Simulation summary

1. TiHfCa2O6 in I4/m: GW (G0W0 from r2SCAN) theoretical smallest valence-to-conduction band gap at the same k-point 4.921 eV
2. Co10WNb in P312: SevenNet-0 (machine-learned potential) volume per atom 12 Å³ per atom
3. CdGa2ZnBa in I-4m2: PBEsol volume per atom 23 Å³ per atom
4. PbAl2SrO6 in R32: SevenNet-l3i5 (machine-learned potential) E_form -2.3 eV/atom
5. Ga3IrHf2 in R-3m: HSE06 (remark: doubtful: it includes the strain energy of another functional's geometry) E_form -0.7 eV/atom
6. Cs2KHSe2O8 in C2/m: evGW0@r2SCAN theoretical band gap 7.9 eV
7. CoAu3In4 in P-3m1: OFR2 (remark: doubtful: it includes the strain energy of another functional's geometry) E_form -0.2 eV/atom
8. H4CuO2Cl2 in Pmna, 5 GPa: r2SCAN+rVV10 (remark: doubtful) hole effective mass (harmonic mean over directions) 3.145 mₑ